First-principles data

an optimally tuned hybrid (PBE-based) predicts that Ba2HfGeO6 (space group Fm-3m) has a tuned short-range exact-exchange admixture of 24.7 % and a ⟨r²⟩ − ⟨r⟩² of the Wannier function used for tuning of 1.46 Å². an optimally tuned hybrid (PBE-based) predicts that LiLuSiO₄ (lithium lutetium orthosilicate) (space group Pbcn, no. 60) has a tuned short-range exact-exchange admixture of 32.7 % and a ⟨r²⟩ − ⟨r⟩² of the Wannier function used for tuning of 0.90 Å². an optimally tuned hybrid (PBE-based) predicts that GaSbO4 (space group I41md) has a tuned short-range exact-exchange admixture of 26.2 % and a ⟨r²⟩ − ⟨r⟩² of the Wannier function used for tuning of 0.83 Å². an optimally tuned hybrid (PBE-based) gives Zn₂Si₂AsP₃ (space group C2, no. 5) a tuned short-range exact-exchange admixture of 23.5 % and a ⟨r²⟩ − ⟨r⟩² of the Wannier function used for tuning of 3.12 Å². an optimally tuned hybrid (PBE-based) predicts that YAlTeO6 (space group P312) has a tuned short-range exact-exchange admixture of 29.1 % and a ⟨r²⟩ − ⟨r⟩² of the Wannier function used for tuning of 0.88 Å². an optimally tuned hybrid (PBE-based) gives LuOBr (lutetium oxide bromide) (space group Pmmn, no. 59) a tuned short-range exact-exchange admixture of 46.9 % and a ⟨r²⟩ − ⟨r⟩² of the Wannier function used for tuning of 1.71 Å². an optimally tuned hybrid (PBE-based) gives TlLu₃Sc₄O₁₂ (space group Pm, no. 6) a tuned short-range exact-exchange admixture of 25.3 % and a ⟨r²⟩ − ⟨r⟩² of the Wannier function used for tuning of 1.99 Å². an optimally tuned hybrid (PBE-based) gives CdS₂O₇ (cadmium pyrosulfate) (space group P2₁, no. 4) a tuned short-range exact-exchange admixture of 36.0 % and a ⟨r²⟩ − ⟨r⟩² of the Wannier function used for tuning of 0.89 Å². an optimally tuned hybrid (PBE-based) gives NaAl₃P₂Se₂ (space group P4̄m2, no. 115) a tuned short-range exact-exchange admixture of 41.8 % and a ⟨r²⟩ − ⟨r⟩² of the Wannier function used for tuning of 2.15 Å². an optimally tuned hybrid (PBE-based) gives otavite (cadmium(II) carbonate) (space group R3̄c, no. 167) a tuned short-range exact-exchange admixture of 31.6 % and a ⟨r²⟩ − ⟨r⟩² of the Wannier function used for tuning of 2.25 Å². an optimally tuned hybrid (PBE-based) predicts that RbBF4 (space group I41/amd) has a tuned short-range exact-exchange admixture of 49.0 % and a ⟨r²⟩ − ⟨r⟩² of the Wannier function used for tuning of 1.27 Å². an optimally tuned hybrid (PBE-based) predicts that matlockite (PbClF) (space group P4/nmm) has a tuned short-range exact-exchange admixture of 35.8 % and a ⟨r²⟩ − ⟨r⟩² of the Wannier function used for tuning of 2.19 Å². an optimally tuned hybrid (PBE-based) predicts that KAs₃O₄Cl₂ (space group P1, no. 1) has a tuned short-range exact-exchange admixture of 42.7 % and a ⟨r²⟩ − ⟨r⟩² of the Wannier function used for tuning of 1.48 Å². an optimally tuned hybrid (PBE-based) gives Rb₂K₄O₃ (space group C2/m, no. 12) a tuned short-range exact-exchange admixture of 25.0 % and a ⟨r²⟩ − ⟨r⟩² of the Wannier function used for tuning of 1.50 Å². an optimally tuned hybrid (PBE-based) predicts that RbLiCd₃S₄ (space group R3m, no. 160) has a tuned short-range exact-exchange admixture of 40.3 % and a ⟨r²⟩ − ⟨r⟩² of the Wannier function used for tuning of 2.06 Å². an optimally tuned hybrid (PBE-based) predicts that anti-CdCl2-type cesium monoxide (space group R3̄m, no. 166) has a tuned short-range exact-exchange admixture of 14.7 % and a ⟨r²⟩ − ⟨r⟩² of the Wannier function used for tuning of 2.45 Å².